First-principles data

* tetragonal Nb$_{2}$IrPd(110) surface [P4/mmm, No. 123], 4.0 Å film: HSE06 (remark: doubtful: it includes the strain energy of another functional's geometry) surface energy 2.5 J/m2
* hexagonal TaAgS$_{2}$(10$\bar{1}$0) surface [P6$_{3}$/mmc, No. 194], 14.2 Å film: r²SCAN+D3(BJ)-ATM (remark: doubtful: it includes the strain energy of another functional's geometry) surface energy 1.2 J/m2
* YO2 [C2/m], (010) surface, 9.3 Å film: vdW-DF2 (remark: doubtful: it includes the strain energy of another functional's geometry) surface energy 1.5 J/m2
* tetragonal IrRh$_{2}$Ni$_{2}$Al$_{5}$(110) surface [P4/mmm, No. 123], 4.2 Å film: SG4 (remark: doubtful: it includes the strain energy of another functional's geometry) surface energy 2.1 J/m2
* tetragonal RbCo$_{2}$Se$_{2}$(101) surface [I4/mmm, No. 139], 11.0 Å film: r²SCAN (remark: doubtful: it includes the strain energy of another functional's geometry) surface energy 0.5 J/m2
* Mn2CoNi [I-4m2], (100) surface, 5.2 Å film: HSE06 (remark: doubtful: it includes the strain energy of another functional's geometry) surface energy 1.7 J/m2
* tetragonal HfTaNb(100) surface [I4mm, No. 107], 8.4 Å film: r²SCAN surface energy 2.2 J/m2
* tetragonal Mg$_{2}$Zn$_{2}$Al(100) surface [P4/mbm, No. 127], 16.5 Å film: GGA-PBEsol surface energy 1.1 J/m2
* tetragonal Ta$_{2}$Ir$_{2}$AlSb(110) surface [I$\bar{4}$2d, No. 122], 10.7 Å film: HSE06 (remark: doubtful: it includes the strain energy of another functional's geometry) surface energy 2.5 J/m2
* monoclinic BaPdO$_{3}$(100) surface [C2/m, No. 12], 9.7 Å film: r²SCAN surface energy 0.5 J/m2
* orthorhombic Ca$_{3}$InN$_{3}$(001) surface [Cmcm, No. 63], 5.0 Å film: vdW-DF-C09 (remark: doubtful: it includes the strain energy of another functional's geometry) surface energy 0.9 J/m2
* tetragonal HfZr$_{2}$NbN$_{4}$(110) surface [P4/mmm, No. 123], 11.2 Å film: r²SCAN surface energy 1.5 J/m2
* rhombohedral WCo(10$\bar{1}$0) surface [R$\bar{3}$m, No. 166], 3.9 Å film: HSE06 (remark: doubtful: it includes the strain energy of another functional's geometry) surface energy 3.0 J/m2
* AuInSb [F-43m], (110) surface, 9.4 Å film: WC surface energy 0.6 J/m2
* orthorhombic ScNiGa$_{2}$(001) surface [Cmcm, No. 63], 6.4 Å film: r²SCAN surface energy 1.8 J/m2
* cubic ZrAuGa(110) surface [F$\bar{4}$3m, No. 216], 8.8 Å film: r²SCAN surface energy 1.9 J/m2